Simulation summary

V2Nb2Ta2AsP5 (space group Cm) was studied in AM05 (remark: doubtful: it includes the strain energy of another functional's geometry), where its energy of mixing ΔE_mix (reference states: Ta2Nb4AsP5 and Ta2V4AsP5, both in space group Cm) equals 14.58 meV per atom.